First-principles data

crystal, space group, method, magnetic moment [μB/atom]
CoAu2Ga2, P3m1, vdW-DF-cx, 0.2